DFT results

PET-OMat-S+D3(BJ) (machine-learned potential) gives an isolated sheet of SbP (antimony monophosphide) in #160 (5 layers) a cleaving energy of 1.05 J/m². PET-OMat-S+D3(BJ) (machine-learned potential) predicts that a sheet of Hf3Zr2SSe9 in Cm (1 layer) has a cleaving energy of 0.42 J/m². HSE06+D3 gives a sheet of VCdI4 in C2/m (2 layers) a cleaving energy of 0.15 J/m². r²SCAN+D3(BJ) gives an isolated sheet of TaMnTe2 in #14 (1 layer) (remark: doubtful) a cleaving energy of -0.27 J/m². rVV10 predicts that a sheet of TaSe2 in Cmce (1 layer) has a cleaving energy of 0.45 J/m². LDA predicts that an isolated sheet of Bi4Sb2Se4Te5 in #8 (2 layers) has a cleaving energy of 0.26 J/m². r²SCAN+D3(BJ) gives an isolated sheet of Ti2PS2 in #166 (2 layers) a cleaving energy of 0.52 J/m². PET-OMat-S+D3(BJ) (machine-learned potential) predicts that an isolated sheet of CaSn2S5 in #59 (2 layers) has a cleaving energy of 0.29 J/m². r²SCAN+D3(BJ) predicts that an isolated sheet of SbTeBr in #156 (3 layers) has a cleaving energy of 0.39 J/m². LDA gives a sheet of CrSCl in P3m1 (3 layers) a cleaving energy of 0.17 J/m². r²SCAN+D3(BJ) predicts that a sheet of ZrSn3Se8 in P2/m (1 layer) has a cleaving energy of 0.30 J/m². SevenNet-0+D3(BJ) (machine-learned potential) gives a sheet of In3GaSe2S2 in Pm (1 layer) a cleaving energy of 0.28 J/m². r²SCAN+D3(BJ) gives a sheet of HfSeTe in P21/m (2 layers) a cleaving energy of 0.32 J/m². PET-MAD-S 1.6+D3(BJ) (machine-learned potential) gives an isolated sheet of YBr3 (yttrium tribromide) in #148 (3 layers) a cleaving energy of 0.19 J/m². rVV10 gives an isolated sheet of ScTeI in #59 (2 layers) a cleaving energy of 0.33 J/m². r²SCAN+D3(BJ) predicts that an isolated sheet of WMoS3Se in #8 (1 layer) has a cleaving energy of 0.45 J/m².